| formula | space group | case | theory | remark | result |
|---|---|---|---|---|---|
| Cd2HgS2Se | Cmc2_1 | V_S defect | HSE06 | further charges may be stable | transition level above valence band (+2/0) 0.93 eV; transition level below conduction band (+2/0) 0.46 eV |
| titanium nitride | Fm-3m | vacancy-mediated vanadium diffusion on the titanium sublattice, rock-salt | r²SCAN | - | migration barrier (in all three dimensions) 3.66 eV; top of the highest hop in which the guest moves 3.41 eV |
| (111)-oriented Be13Sr surface | Fm-3c | terminated by 3 Be over Be and, on the other side, terminated by 3 Be over Sr | r²SCAN | - | mean surface energy 2.29 J/m²; mean tensile surface stress averaged over directions 0.8 N/m |
| BN | - | V migration by the interstitial mechanism, zinc-blende, charge +2, unpaired electrons: 3 | RPA+ on r2SCAN's orbitals | If the spin changes on the way, to 1 unpaired electrons, the barrier in r2SCAN could be as low as 1.42 eV; If the spin changes on the way, to 1 unpaired electrons, the barrier in HSE06 could be as low as 1.44 eV; this method missed its lab check | migration barrier (in all three dimensions) 2.15 eV |